Calculated properties

- TaCu [R-3m], (11-20) surface, 6.9 Å film: GGA-PBEsol surface energy 2.21 J/m2
- AlGa7P2As6 [#8]: GGA-PBEsol energy of formation -0.34 eV/atom
- In3PAsSb [#44], (010) surface, 8.9 Å film: PBE+D3(BJ) calculated band gap 0.63 eV
- SnGe3Se2Te2 [Cm], (010) surface, 6.2 Å film: PET-OMat-S (machine-learned potential) surface energy 0.33 J/m2